{"compound": "monoclinic Co3 F15 Sc2", "space_group": "P2/m", "method": "r2SCAN+U", "total magnetic moment per atom [μ_B/atom]": 0.00}
{"compound": "trigonal cadmium hydroxide", "space_group": "P31m", "method": "r2SCAN+D4", "total magnetic moment per atom [μ_B/atom]": 0.00}
{"compound": "cubic Cu4 Mg1 Mn1", "space_group": "F-43m", "method": "DFT-r2SCAN", "total magnetic moment per atom [μ_B/atom]": 0.69}
{"compound": "Ni3UO6", "space_group": "C2/m", "method": "r2SCAN+rVV10", "total magnetic moment per atom [μ_B/atom]": 0.00}
{"compound": "orthorhombic B2 Os2 Pr1", "space_group": "Fddd", "method": "DFT-PBE", "remark": "4f moments left out", "total magnetic moment per atom [μ_B/atom]": 0.00}
{"compound": "CdI2-type titanium dichloride", "space_group": "P-3m1", "method": "r2SCAN+U+rVV10", "total magnetic moment per atom [μ_B/atom]": 0.00}
{"compound": "monoclinic Ag1 Br4 Li1", "space_group": "C2/c", "method": "rev-vdW-DF2", "total magnetic moment per atom [μ_B/atom]": 0.00}
{"compound": "Li3Tm", "space_group": "Fm-3m", "method": "DFT-PBE", "remark": "4f moments left out", "total magnetic moment per atom [μ_B/atom]": 0.00}
{"compound": "orthorhombic I1 Mn1 Se1", "space_group": "Pmmn", "method": "DFT-r2SCAN", "total magnetic moment per atom [μ_B/atom]": 1.33}
{"compound": "orthorhombic Ag1 Cs2 Te4 V1", "space_group": "Fddd", "method": "DFT-PBE", "total magnetic moment per atom [μ_B/atom]": 0.00}
{"compound": "monoclinic As2 Sc2 Se2 Zr1", "space_group": "P21/c", "method": "r2SCAN+rVV10", "total magnetic moment per atom [μ_B/atom]": 0.00}
{"compound": "monoclinic F6 K3 La1", "space_group": "P21/c", "method": "DFT-PBE", "total magnetic moment per atom [μ_B/atom]": 0.00}
{"compound": "orthorhombic Cu3 O12 Ru4", "space_group": "Cmmm", "method": "DFT-r2SCAN", "total magnetic moment per atom [μ_B/atom]": 0.00}
{"compound": "monoclinic Ba2 C1 Mn1 O5", "space_group": "Pc", "method": "DFT-r2SCAN", "total magnetic moment per atom [μ_B/atom]": 0.00}
{"compound": "hexagonal Al3 F15 Sc2", "space_group": "P-6m2", "method": "DFT-r2SCAN", "total magnetic moment per atom [μ_B/atom]": 0.00}
{"compound": "rhombohedral boron oxide", "space_group": "R-3c", "method": "r2SCAN+rVV10", "total magnetic moment per atom [μ_B/atom]": 0.00}
{"compound": "CsAgCl2", "space_group": "Cmcm", "method": "HSEsol", "total magnetic moment per atom [μ_B/atom]": 0.00}
{"compound": "monoclinic Ga1 I3 Si1", "space_group": "P21/m", "method": "r2SCAN+rVV10", "total magnetic moment per atom [μ_B/atom]": 0.00}
{"compound": "rhombohedral sodium hexafluorobismuthate", "space_group": "R-3", "method": "DFT-r2SCAN", "total magnetic moment per atom [μ_B/atom]": 0.00}
{"compound": "EuAuGe", "space_group": "R32", "method": "DFT-r2SCAN", "total magnetic moment per atom [μ_B/atom]": 2.28}
{"compound": "hexagonal Ir3 Ta3 Ti2", "space_group": "P63/mcm", "method": "DFT-r2SCAN", "total magnetic moment per atom [μ_B/atom]": 0.00}
{"compound": "rhombohedral Co3 Cr2 Ge2", "space_group": "R3m", "method": "DFT-r2SCAN", "total magnetic moment per atom [μ_B/atom]": 0.00}
{"compound": "tetragonal calcium titanate", "space_group": "P4mm", "method": "DFT-r2SCAN", "total magnetic moment per atom [μ_B/atom]": 0.00}
{"compound": "wurtzite chromium nitride", "method": "DFT-r2SCAN", "total magnetic moment per atom [μ_B/atom]": 0.00}
{"compound": "hexagonal B2 Nb1 Os3", "space_group": "P6/mmm", "method": "DFT-r2SCAN", "total magnetic moment per atom [μ_B/atom]": 0.00}
{"compound": "rhombohedral Cl1 Cs3 Pd1", "space_group": "R3c", "method": "r2SCAN+rVV10", "total magnetic moment per atom [μ_B/atom]": 0.00}
{"compound": "Sr3Ta2V2O12", "space_group": "P4/mmm", "method": "r2SCAN+U", "total magnetic moment per atom [μ_B/atom]": 0.11}
{"compound": "rock-salt barium sulfide", "method": "HSEsol", "total magnetic moment per atom [μ_B/atom]": 0.00}
{"compound": "Na5Ti3O8", "space_group": "F222", "method": "DFT-r2SCAN", "remark": "the magnetic order is undecided", "total magnetic moment per atom [μ_B/atom]": 0.06}
{"compound": "tetragonal Cl1 Fe2 O4 P1", "space_group": "I41/a", "method": "r2SCAN+U", "total magnetic moment per atom [μ_B/atom]": 0.00}
{"compound": "hexagonal Au1 N3 Tm4", "space_group": "P63/mmc", "method": "DFT-r2SCAN", "remark": "4f moments left out", "total magnetic moment per atom [μ_B/atom]": 0.13}
{"compound": "Li2SnSe3", "space_group": "Cc", "method": "DFT-r2SCAN", "total magnetic moment per atom [μ_B/atom]": 0.00}